MgAuCd in P6̄2m was studied in DFT (r2SCAN), where its mean atomic volume equals 19.5 Å³ per atom.
Cs₂CoO₃ in P6̄m2 was studied in r2SCAN+U, where its volumetric mass density equals 3.43 g/cm^3 and its formation energy with respect to competing phases equals 155 meV/atom.
Within DFT-PBE, CoMnO₄H in P2/m is found to have a bulk modulus B0 of 216 GPa.
RbKO in P4̄3m was studied in DD-r2SCANH with spin-orbit coupling, where its bandgap difference (lowest direct − fundamental, DD-r2SCANH) equals 0.00 eV.
Hg2Au4SeS3 in P21 was studied in r2SCAN+rVV10, where its mean atomic volume equals 22.9 Å³ per atom.
Zr6TiMo9Si2 in P-3m1 was studied in DFT-PBE, where its mean atomic volume equals 17.8 Å³ per atom.
Within r2SCAN+rVV10, RbMo₂Br₄Cl₃ in C2 is found to have a maximum local magnetic moment of 2.08 μ_B and a magnetisation μ0M of 0.25 T.
Within r2SCAN+rVV10, GeAs₄Te₅ in P3m1 is found to have a volumetric mass density of 6.08 g/cm^3, a formation energy with respect to competing phases of 60 meV/atom and a cohesive energy of 2.84 eV per atom.
hexagonal MnCoGe was studied in DFT (r2SCAN), where its theoretical band gap equals 0.00 eV.
Within DFT (r2SCAN), K₂Zr(BO₃)₂ in R3̄m is found to have a bulk modulus B0 of 78 GPa.
NaCa₂ScS₄ in Cmmm was studied in r2SCAN+rVV10, where its formation enthalpy equals -2.24 eV per atom.
LuCo₄In in F4̄3m (double counting: fixed, kelvin: 600) was studied in PBEsol+DMFT at 600 K with a fixed double counting, where its share of the density of states projected onto magnetic ions at the poorer gap edge in dynamical mean-field theory (0 if there is no gap or a wide band sets it) equals 0.0 %.